First-principles data

1. α-quartz silica, missing silicon atom, charge -1, spin 1/2, about C1 symmetry, nucleus: Si with 4 O at 1.61 to 1.64 Å, 1.64 Å from the atom with the most spin: hybrid DFT (HSE06) (remark: this charge is never the stable one; the isotropic part lacks core polarization) smallest-magnitude principal value of the ²⁹Si hyperfine tensor 37.7 MHz, median-magnitude eigenvalue of A(²⁹Si) 40.3 MHz, largest-magnitude principal value of the ²⁹Si hyperfine tensor 42.0 MHz
2. 4H-silicon carbide, boron–vacancy defect pair (B_C–V_C), 4H polytype, charge 0, spin 1/2, on the quasi-cubic site of C and the quasi-cubic site of C, about C1 symmetry, nucleus: Si with 3 C at 1.86 to 1.92 Å, 3.01 Å from the atom with the most spin: hybrid DFT (HSE06) (remark: rough, as it's sensitive to the k-mesh; the isotropic part lacks core polarization) smallest-magnitude principal value of the ²⁹Si hyperfine tensor -36.7 MHz, median-magnitude eigenvalue of A(²⁹Si) -38.4 MHz, largest-magnitude principal value of the ²⁹Si hyperfine tensor -66.9 MHz
3. diamond cubic silicon, vacancy–hydrogen defect pair (V_Si–H_i), charge 0, spin 1/2, about Cs symmetry, nucleus: Si with 3 Si at 2.35 to 2.49 Å, 3.72 Å from the atom with the most spin, mean of 2 alike: hybrid DFT (HSE06) (remark: the isotropic part lacks core polarization) smallest-magnitude principal value of the ²⁹Si hyperfine tensor -24.3 MHz, median-magnitude eigenvalue of A(²⁹Si) -25.8 MHz, largest-magnitude principal value of the ²⁹Si hyperfine tensor -30.5 MHz
4. β-silicon nitride, antimony at the nitrogen position, charge -3, spin 1/2, on the N site with 3 Si at a mean 1.74 Å, about C1 symmetry, nucleus: Si with 4 N at 1.71 to 1.82 Å, 2.69 Å from the atom with the most spin: hybrid DFT (HSE06) (remark: this charge is never the stable one; the isotropic part lacks core polarization) smallest-magnitude principal value of the ²⁹Si hyperfine tensor -3.24 MHz, median-magnitude eigenvalue of A(²⁹Si) -3.43 MHz, largest-magnitude principal value of the ²⁹Si hyperfine tensor -16.6 MHz